| Compound | Case | Method | qB(reacting Ga, TS) [e] | qB(reacting N, TS) [e] | qB(reacting H, TS) [e] | qB(reacting C, TS) [e] |
|---|---|---|---|---|---|---|
| otherwise adsorbate-free GaN(10-10) slab with an applied in-plane strain of +1.5% | reaction CH3* + H* → CH4(g) (recombinative desorption) at two bonded surface atoms (Ga-CH3 and N-H), 1.35 nm² simulation cell | r2SCAN+rVV10 | 1.65 | -1.61 | 0.34 | -0.46 |